Calculated properties

crystal	space group	system	theory	result
Fe₄TiSi₃	P4/mmm	(001)-plane biaxial strain: -2%	TPSS	electronic DOS in a window of about ±0.2 eV centered on the Fermi energy 0.203 states/eV per atom
OsAl2B2	P4/mbm	on the lattice of FeAl2B2	optB86b-vdW	electronic DOS in a window of about ±0.2 eV centered on the Fermi energy 0.245 states/eV per atom
PtCuGaZn	F4̄3m	using the PtCuGaAl cell parameters	PBEsol	electronic DOS in a window of about ±0.2 eV centered on the Fermi energy 0.281 states/eV per atom; average electron speed at the Fermi level 11.22 10⁵ m/s
Co₄Al₃Si	R3	-	LDA	electronic DOS in a window of about ±0.2 eV centered on the Fermi energy 0.824 states/eV per atom